Computed values

Compound; Space group; System; Functional; Remark; Result
gas-phase dissociative ionization e⁻ + GeF4(thf) → GeF3(thf) + F⁺ + 2 e⁻; -; thf: tetrahydrofuran; B2GP-PLYP-D3(BJ)//ωB97X-D3(BJ); not checked against measurements; thermochemical threshold Eth(0 K) 22.68 eV
reaction Mo(CH2CHCH2)Cp(CO)2* + O* → Mo(cyclo[CCHCHCHCH])(CH2CHCH2)(CO)2* + OH* on Mo(110); -; -; RPBE//rev-vdW-DF2; this method puts whole depositions too far uphill; ΔE_rxn (species adsorbed separately) 0.50 eV
the reaction MoO(NH3)Cl2* → MoO(NH2)Cl2* + H* on Mo/N-terminated β-Mo2N(001); -; -; harmonic transition-state theory on rev-vdW-DF2; this method missed its lab check on barriers; "log10 of the forward rate constant in s⁻¹ at 200 °C 6.0; log10 of the forward rate constant in s⁻¹ at 300 °C 7.0; log10 of the forward rate constant in s⁻¹ at 400 °C 7.7; log10 of the reverse reaction rate per site in s⁻¹ at unit coverages and 300 °C -2.7"
neutral Sr atom interacting with a neutral Mo atom in vacuum; -; lowest electronic state found, relative to the separated-atom limit; scalar-relativistic MP2; not checked against measurements; "pair potential V(r) at r = 0.9 Å 311.7 eV; pair potential V(r) at r = 1 Å 198.4 eV; pair potential V(r) at r = 1.1 Å 126.8 eV; pair potential V(r) at r = 1.2 Å 81.92 eV; pair potential V(r) at r = 1.3 Å 53.52 eV; pair potential V(r) at r = 1.4 Å 34.58 eV"
the reaction H2O* → OH* + H* on Si-terminated NiSi2(111); -; -; harmonic transition-state theory on r²SCAN+rVV10//rev-vdW-DF2; the same calculation in rev-vdW-DF2 missed its lab check on barriers; "log10 of the forward rate constant in s⁻¹ at 200 °C 8.6; log10 of the forward rate constant in s⁻¹ at 300 °C 9.2; log10 of the forward rate constant in s⁻¹ at 400 °C 9.6; log10 of the reverse reaction rate per site in s⁻¹ at unit coverages and 300 °C -3.0; log10 of the reactive sticking coefficient at 300 °C -3.1"
8-formula-unit anatase TiO2 cell containing 1 substitutional Ga_Ti and 1 interstitial Li_i; -; lowest-energy configuration found, zero stress, space group P222, axes of the ideal anatase cell with a ≤ b; LDA; not checked against measurements; "lattice parameter a 3.767 Å; lattice parameter b 3.767 Å; unit cell parameter c 9.433 Å; V/f.u. 33.46 Å3; largest absolute difference between a cell angle and 90° 0.1 °"
otherwise clean GaAs(111)A-2×2; -; "reaction C2H5* → H* + C2H4(g) (β-hydride elimination; the group's β H atom goes to a surface Ga atom that is two bonds from its site) at two bonded surface atoms (Ga-C2H5 and bare As), surface cell area 1.66 nm²"; r²SCAN+rVV10; not checked against measurements; "ΔE‡ 1.74 eV; reverse activation energy from the adsorbed products 0.67 eV"
cleavage of hydrogen from surface-bound CH2CHCHC, with CHCHCHC and H both staying adsorbed, on Mo3Si(110) terminated by silicon; -; -; rev-vdW-DF2; not checked against measurements; ΔE_rxn (species adsorbed separately) 0.22 eV
an isolated pair of neutral Br and Sb atoms; -; lowest electronic state found, relative to the separate atoms; scalar-relativistic r²SCAN; not checked against measurements; "pair potential V(r) at r = 2.2 Å -2.138 eV; pair potential V(r) at r = 2.4 Å -2.845 eV"
gaseous GeCl3(NHMe)⁻; -; doublet, anion of: trichloro(methylamino)germane; ωB97X-D3(BJ); -; energy of zero-point vibrations 1.573 eV
cubic AlMo3; Pm-3n; disorder due to antisite defects, LRO parameter 0.50, ordered = 1, random = 0; r²SCAN on PBEsol geometries; -; "electronic density of states at the Fermi energy, N(EF) 0.60 states/(eV atom); excess energy per atom over the defect-free crystal 0.187 eV atom⁻¹"
amorphous HfO2 with 6.7 OH per nm²; -; "Cl atom (bonded to Zr, and to Hf of the surface; Cl-Zr 2.57 Å, Cl-surface Hf 2.62 Å) of intact adsorbed ZrCl4, coverage 0.84 per nm²"; HSE06 ΔSCF on r²SCAN+rVV10 geometries; "its lab check passed, but had no case like this; one small patch, and a learned potential made the glass; a bond of the surface opens"; Cl 2p3/2 core ionization energy (relative to the vacuum level of the surface with no adsorbate, calibrated using one experimental peak) 203.42 eV
the reaction CH3C(C)CH3* → CH3C(C)CH2* + H* on Rh(111); -; -; r²SCAN+rVV10//rev-vdW-DF2; "not checked against measurements; the slab's lower magnetic state isn't used"; ΔE_rxn (species adsorbed separately) -0.02 eV
Cl_O in amorphous In-Ga oxide (In:Ga = 1:2); -; first shell of the O site before the defect is introduced: Ga at 1.82 Å, In at 2.10 and 2.21 Å; HSE06; "a learned potential made the glass; not checked against measurements; one site in one model"; "reaction energy ΔE for V_O (charge 0) + ½Cl2 → filled site (charge +1) with EF at the conduction band minimum (negative if favourable) -1.96 eV; reaction energy ΔE for V_O (charge +2) + ½Cl2 → filled site (charge +1) with EF at the conduction band minimum (negative if favourable) -2.60 eV"
c-Si; -; complex of a substitutional platinum impurity and a substitutional carbon impurity (Pt_Si–C_Si), charge 0, C3v symmetry, local vibrational mode: the 2nd highest of 2; r2SCAN; less sure, as it changed much in a smaller cell; "mode kinetic energy fraction on the defect C 0.79; squared amplitude of the normalised mass-weighted eigenvector on a Si atom 1.96 Å from the defect C, larger of 2 such values 0.04; fraction of the mode's kinetic energy on a Si atom 1.96 Å from the defect's C atom (smaller fraction of 2 such atoms) 0.04; kinetic energy fraction of the mode localized on a Si neighbor at 1.94 Å from the defect C 0.03; vibration angle of the defect's C atom from a ⟨111⟩ direction 6 °"
neutral C atom interacting with a neutral Ba atom in vacuum; -; lowest electronic state found, relative to the separated-atom limit; scalar-relativistic ωB97M-V; not checked against measurements; "pair potential V(r) at r = 0.45 Å 941.9 eV; pair potential V(r) at r = 0.5 Å 699.9 eV; pair potential V(r) at r = 0.6 Å 402.7 eV; pair potential V(r) at r = 0.7 Å 245.7 eV; pair potential V(r) at r = 0.8 Å 156.2 eV; pair potential V(r) at r = 0.9 Å 100.2 eV"
ZB InP; -; gold at the indium position (Au_In), 1×10²⁰ cm⁻³ of defects in the -2 charge state, neglecting phonon-carrier scattering; r²SCAN + T-matrix and Boltzmann transport; "this method missed its lab check on dopants that give free carriers; the defect's scattering is probably a little low"; "phonon thermal conductivity at 200 K 29.8 W/m-K; phonon thermal conductivity at 400 K 17.6 W/m-K; phonon thermal conductivity at 600 K 12.4 W/m-K"
gaseous ZrEt4; -; name: tetraethylzirconium; ωB97M-V//ωB97X-D3(BJ); not checked against measurements; "ionization energy without geometry relaxation 8.63 eV; adiabatic IE with rearrangement upon ionization 7.19 eV; AEA 0.10 eV; anion vertical detachment energy 0.62 eV"
Q³ α-cristobalite SiO2(101) surface (4.9 SiOH nm⁻²); -; "band of the torsion of OH bonded to Si (the higher in wavenumber of 2 such; one mode per cell) at the reacting site after the step O-Hf(C5H5)(NMe2)2* → O-HfH(C5H5)(NMe2)* + MeN=CH2 (earlier: HfCp(NMe2)3 binds at O-H and loses NMe2 as HNMe2), 1.6 nm² supercell"; r²SCAN+rVV10; "the product may have lower forms; less sure, as it couples to atoms that were held"; contribution of the assigned motion to the band 65 %
O at the Σ3 (111)[1-10] symmetric tilt grain boundary in fcc Al; -; one solute atom per 0.83 nm²; r2SCAN; only its sign was checked against measurements; "Rice-Wang change in work of separation per solute atom, solute at its most stable site on either fracture surface (negative if embrittling) -0.88 eV; W_sep(segregated) − W_sep(clean), solute at the lowest-energy site on either fracture surface -0.17 J/m^2"
neutral Au atom interacting with a neutral Pb atom in vacuum; -; lowest electronic state found, relative to the separated-atom limit; scalar-relativistic ωB97M-V; "not checked against measurements; lacks spin-orbit coupling, which matters here"; "pair potential V(r) at r = 2 Å 2.498 eV; pair potential V(r) at r = 2.2 Å -0.801 eV; pair potential V(r) at r = 2.4 Å -2.015 eV"
Al3Zr; I4/mmm; Mg on Al's site, the 4c Al site, D023 structure; r2SCAN; -; "defect relaxation volume (200-site supercell) 4.9 Å3; minimum interatomic distance between the defect atom and Al 2.85 Å; Q_Bader(Mg), defect atom 1.49 e"
cubic InAs; F-43m; Sb_As at the ISF on the (111) plane, in the q = 0 charge state; r²SCAN (VASP); "not checked against measurements; no larger than its uncertainty"; change in the fault energy per 1% of sites (of the As sites, estimated for a dilute random solution) 0.1 mJ/m²
wurtzite AlN with 4.17% Yb on the cation sublattice; -; cell and ions relaxed to zero stress, single Al46Yb2N48 SQS cell; r²SCAN+rVV10; -; "cell volume normalised by the number of cation sites 21.20 Å3; lattice parameter ratio c/a 1.597; mean u parameter 0.3825"
B3-type ZnO with Cd at 33.3% cation-site occupancy; -; cell and ions relaxed to zero stress, single Zn32Cd16O48 SQS cell; PBEsol; the same calculation in HSE06 missed its lab check; theoretical band-gap energy (counting any defect levels) 0.1 eV
germanium–hydrogen bond cleavage by HF in aqueous media for germanium modeled as a GeH(GeH3)F–H cluster; -; 3 extra explicit H2O, [etchant] = 1 M, associative pathway; ωB97M-V/SMD//B3LYP-D4; this method missed its lab check; "Eel(reactant complex) − Eel(separated reactants) -24.1 kJ/mol; E_elec rel. to isolated reactants (TS1, Ge-F formation, 2 × H transfer) -11.1 kJ/mol; electronic energy of INT (adduct) relative to infinitely separated reactants -10.5 kJ/mol; electronic energy of TS2 (Ge–H bond cleavage and H transfer) relative to separated reactants 82.7 kJ/mol; electronic energy of the product complex relative to the isolated reactants -33.9 kJ/mol"
SiMe3Cl adsorbed on bare α-Al2O3(0001); -; non-dissociative adsorption, θ = 0.73 nm⁻²; r²SCAN+rVV10; at best metastable, as a reacted form is lower in r2SCAN+rVV10; "distortion energy of the surface on adsorption 0.26 eV; E_def(adsorbate) 0.09 eV; interaction energy between the deformed adsorbate and the deformed surface -1.48 eV; dispersion component of the adsorption energy from the nonlocal correlation functional -0.35 eV"
the aqueous cleavage of the Ga-O bond of [Ga(OH)3-OSi(OH)3]⁻ (a cluster model of a silicate of Ga) by HF2⁻; -; 3 further explicit waters, etchant at 1 mol/L, a path on which the metal first binds the new group; r²SCAN-D4/SMD//B3LYP-D4; "this method missed its lab check; continuum solvation is poor at so high a charge; includes the metal's uptake of water; the metal may hold too few waters; forms with a further bridge, which can be much lower, were left out"; relative free energy of the product complex (PC) at 25 °C, with the sum of the isolated reactants set to zero -2.8 kJ/mol
Σ5 (310)[001] symmetric tilt coincidence-site-lattice boundary in CsCl-type NiAl with Ru occupying the Al site; -; solute swapped for an Al atom 1.3 Å from the plane of the boundary, one per 0.78 nm² of boundary area; r2SCAN; not checked against measurements; impurity segregation energy with respect to a substitutional lattice site in bulk NiAl (negative if bound) -0.65 eV
reaction Ru(Me-amd)2(CO)2* + O* → Ru(CH3NC(CH3)NCH2)(Me-amd)(CO)2* + OH* on Ru(0001); -; Me-amd: N,N'-dimethylacetamidinate; optB88-vdW//rev-vdW-DF2; this method puts whole depositions too far uphill; ΔE_rxn (species adsorbed separately) -0.81 eV
adsorbed CH3C(CH2)CCH on the Ru/Si-terminated (110) surface of CsCl-type RuSi; -; -; detailed balance with unit sticking on optB88-vdW//rev-vdW-DF2; the same calculation in rev-vdW-DF2 missed its lab check on binding energies; "log10(kd/s⁻¹) for desorption at 200 °C -4.4; log10(kd/s⁻¹) for desorption at 300 °C -0.1; log10(kd/s⁻¹) for desorption at 400 °C 2.8"
gas-phase dissociative electron attachment e⁻ + TiCl3(NEt2) → TiCl3 + NEt2⁻; -; -; r²SCAN-D4//ωB97X-D3(BJ); not checked against measurements; thermochemical threshold Eth(0 K) 2.58 eV